- cubic LiI, (001) facet, d_slab = 11.8 Å: RPBE electron affinity 1.30 eV [lab value: LiI (Fm-3m): electron affinity 1.4 eV]